DFT results

Nb5As2Se2 [C2/m], (10-1) surface | DFT (r2SCAN) (remark: on (10−1), C next to As and Nb, O to Nb) | r2SCAN activation energy for CO dissociation from the gas phase: 1.38 eV | activation barrier Ea for CO(ads) dissociation calculated with the r2SCAN functional: 2.71 eV | DFT-r2SCAN transition-state energy for bond cleavage in CO: 1.38 eV | dissociative chemisorption energy of CO with fragments on neighbouring sites at the r²SCAN level: -0.06 eV